We ran HSE06 on Lu3ScH4O4Se4 in Cm and found that its energy of mixing from LuHOSe and ScHOSe in the P21/m structure is 4.048 meV/atom.